third transition state in the aqueous cleavage of the Si-N bond of Si(NHSiH3)F2-NHSiH3 (a cluster model of silicon nitride) by water, 3 further explicit waters, in pure water, associative path; at this point: H transfer by ωB97M-V/SMD//B3LYP-D4 -> WBI of the Si–N bond to the leaving group 0.62, intrinsic atomic orbital (IAO) charge on the Si center 1.87 e, leaving N atom charge (IAO) -1.10 e
Ta6Zn7 [R-3m] by r²SCAN+rVV10//rev-vdW-DF2 (remark: not checked against measurements) -> heat of formation at 298 K from harmonic phonons -0.162 eV atom⁻¹
thiophene adsorbed on dried amorphous SiO2, with strained, exposed Si and 1.4 free OH per nm², coverage 0.69 per nm², intact by rev-vdW-DF2//r²SCAN+rVV10 (remark: the same calculation in r2SCAN+rVV10 missed its lab check; one small patch, and a learned potential made the glass; the surface is metastable, as it has a lower form) -> adsorption energy (negative if bound) -0.56 eV
a free-standing (100) film of 6 cation layers cut from monoclinic (P21/c) HfO2, with 2 × (O added as a peroxide) on each face per 27 Å² cell by r²SCAN+rVV10 (remark: not checked against measurements) -> surface stress f along the 5.18 Å cell axis (f > 0 for tension) 0.78 N/m, surface stress f⊥ (perpendicular to the 5.18 Å cell edge, positive for tension) 1.71 N/m, magnitude of the surface shear stress along the 5.18 Å cell edge 1.74 N/m
the second intermediate in the aqueous cleavage of the B-N bond of B(OH)2-NHB(NH2)2 (a cluster model of boron nitride) by water (helped by H3PO4), 3 further explicit waters, etchant at 1 mol/L, associative path; at this point: adduct by ωB97M-V/SMD//B3LYP-D4 -> WBI of the B–N bond to the leaving group 0.61, intrinsic atomic orbital (IAO) charge on the B center 0.88 e, leaving N atom charge (IAO) -0.72 e
SiH3(NMe2) adsorbed on bare rutile SnO2(110), coverage 0.78 per nm², reacted: split into SiC2H8N (on O) and H (on O), 1 Si-H bond opened by rev-vdW-DF2//r²SCAN+rVV10 (remark: not checked against measurements; electrons probably enter the slab's conduction band, so it's sensitive to the cell and method; depends on the slab's thickness; other products may be lower) -> reactive chemisorption energy, gas-phase reference (negative = exothermic) -3.83 eV
the gas-phase ligand exchange MoH2Cp2 + AlH3 → MoH3Cp + AlH2Cp by ωB97M-V//ωB97X-D3(BJ) -> κ_Eck (highest-energy TS, triplet channel, 100 °C) 1, κ_Eck (highest-energy TS, triplet channel, 200 °C) 1, κ_Eck (highest-energy TS, triplet channel, 300 °C) 1, κ_Eck (highest-energy TS, triplet channel, 400 °C) 1
amorphous Ga2O3 (a-Ga2O3), O atom (bonded to 3 Ga; 2.41 Å from the defect) at interstitial H (charge -1; as a hydroxyl; nearest metals Ga at 2.4 Å, Ga at 2.4 Å, Ga at 2.8 Å, Ga at 3.0 Å and Ga at 3.3 Å) by HSE06 on r²SCAN geometries (remark: such values missed their lab check; a learned potential made the glass; metals trap two of the electrons, and in HSE06 such forms are almost never as stable as charge +1; includes a lasting rearrangement of the glass) -> ¹⁷O NMR quadrupolar coupling parameter C_Q 6.29 MHz